1. Ge2S3Se (P3m1): r²SCAN+rVV10 (remark: doubtful: it includes the strain energy of another functional's geometry) ΔHf -0.28 eV per atom
2. Hf3Ge2SiN8 (Pm): LDA (remark: doubtful: it includes the strain energy of another functional's geometry) ΔHf -1.11 eV per atom
3. YIn2GaN4 (I4/mmm): r2SCAN (remark: doubtful: it includes the strain energy of another functional's geometry) ΔHf -0.44 eV per atom
4. Zr₂TiPb₃O₉ (No. 65): MACE-MPA-0 (machine-learned potential) ΔHf -2.52 eV per atom
5. V₂TiSi₂C₅ (No. 160): PBE ΔHf -0.06 eV per atom
6. Sc₂YN₃ (No. 12): r2SCAN ΔHf -2.07 eV per atom
7. Sn₂HfSTe₄Se, ultrathin sheet: PBE ΔHf -0.43 eV per atom
8. VNbN₂ (No. 25): SCAN ΔHf -1.22 eV per atom
9. Cr₂AsBr₂I (No. 25): LDA ΔHf -0.45 eV per atom
10. ScVGa2 (Pmmm): PBEsol ΔHf -0.37 eV per atom
11. ZnTh₂N₃ (No. 71): MACE-MPA-0 (machine-learned potential) ΔHf -1.22 eV per atom
12. Mg₂Pd₂Y₃Li (No. 166): PET-OMat-S (machine-learned potential) ΔHf -0.31 eV per atom